DFT results

InAl$_2$NP$_2$(100) surface (Imm2), d$_{slab}$ = 7.5 Å by SG4 -> electron affinity χ 3.8 eV
CaBi2F8, (100) film, about 8 Å thick (on the ordered crystal's own axes), with Cl for the outermost F by HISS -> electron affinity χ 4.5 eV